{"compound": "Ru₂HfGa", "space_group": "P4/mmm, No. 123", "method": "r²SCAN", "Im ε_inter at ħω = 0.5 eV": 35, "Im ε_inter at ħω = 0.75 eV": 18, "Im ε_inter at ħω = 1 eV": 7.0, "Im ε_inter at ħω = 1.25 eV": 7.9, "Im ε_inter at ħω = 1.5 eV": 12, "Im ε_inter at ħω = 2 eV": 12}
{"compound": "Bi₂MgO₅", "space_group": "P2₁/c, No. 14", "method": "r²SCAN", "electron DOS effective mass [m0]": 3.8, "conduction-band effective DOS at 300 K [cm^-3]": 1.9e+20, "energy offset of the second conduction band from the first [eV]": 0.00, "m_h [m0]": 5.8, "hole density-of-states effective mass [m0]": 8.1, "effective density of states in the valence band at 300 K [cm^-3]": 5.8e+20}
{"compound": "DyIrSi₃", "space_group": "I4mm, No. 107", "method": "r²SCAN", "Drude plasma frequency [eV]": 4.19, "rms band velocity at the Fermi level [×10⁵ m/s]": 6.79, "bulk resistivity × electron mean free path [×10⁻¹⁶ Ω m²]": 20.0, "minimum plasma frequency [eV]": 4.15, "largest principal plasma frequency [eV]": 4.21, "best-axis ρλ [×10⁻¹⁶ Ω m²]": 18.5}
{"compound": "Mg₄RhAg₃", "space_group": "P4/mmm, No. 123", "method": "r²SCAN", "ρλ along the worst axis [×10⁻¹⁶ Ω m²]": 16.9}
{"compound": "Sr3CaS4", "space_group": "P4/mmm", "method": "r2SCAN+rVV10", "conduction-band effective mass parallel to the ab plane [m0]": 0.41, "electron mass parallel to the c-axis [m0]": 0.44}
{"compound": "WRu₄Al₃", "space_group": "I4/mmm, No. 139", "system": "99Ru nuclear gamma resonance (NGR) spectrum", "method": "r²SCAN", "isomer shift (IS) at the Ru site relative to Ru metal [mm/s]": -0.31, "eQV_zz(Ru) [mm/s]": 0.15, "electric field gradient V_zz at Ru [×10²¹ V/m²]": 1.99, "EFG asymmetry parameter η at the Ru site": 0.77}
{"compound": "C18H18N4O8S2Zn", "space_group": "P-1", "method": "r2SCAN+rVV10", "average net Bader charge per N atom [e]": -1.29, "average net Bader charge per H atom [e]": 0.34, "average net Bader charge per Zn atom [e]": 1.39, "average net Bader charge per C atom [e]": 0.40, "average net Bader charge per O atom [e]": -1.27, "average net Bader charge per S atom [e]": 0.31}
{"compound": "CaMn₂O₂(PO₄)₂", "space_group": "Fddd, No. 70", "method": "r2SCAN+U shifted to the HSE06 gap", "calculated optical absorption onset relative to E_g [eV]": 0.56, "direct absorption edge (α = 10 μm⁻¹) [eV]": 3.48, "direct absorption coefficient at 589 nm [per μm]": 1.8, "theoretical maximum power conversion efficiency of a 0.5 μm thick solar cell from direct absorption [%]": 16.2}
{"compound": "GaTiSbO₆", "space_group": "P4₂nm, No. 102", "method": "r²SCAN", "E_above_hull [meV atom⁻¹]": 12, "crystal binding energy relative to isolated atoms [eV atom⁻¹]": 5.31, "mass per unit volume [g/cm^3]": 5.81, "formation energy with SOC [eV atom⁻¹]": -2.291}
{"compound": "PbHgNpBr₆", "space_group": "P3̄1c, No. 163", "method": "r2SCAN+rVV10", "magnitude of the Np spin magnetic moment with spin-orbit coupling [Bohr magnetons]": 2.88}
{"compound": "RbPb₂IO₆", "space_group": "P2₁/c, No. 14", "method": "r2SCAN with spin–orbit coupling", "energy separation of the spin-split valence bands [meV]": 0.00, "linear-in-k valence-band spin-splitting parameter [eV Å]": 0.00, "conduction-band spin splitting [meV]": 0.00, "conduction-band spin-splitting coefficient α [eV Å]": 0.00}
{"compound": "RbGa₃Br₈", "space_group": "C2/m, No. 12", "method": "r2SCAN+rVV10", "Rb 4p orbital occupancy per atom": 6.0, "band center ε_4p − E_VBM of occupied Rb states [eV]": -9.74, "Ga 4s orbital occupancy per atom": 1.3, "band center ε_4s − E_VBM of occupied Ga states [eV]": -4.74, "Ga 4p orbital occupancy per atom": 1.3, "Br 4p orbital occupancy per atom": 5.3}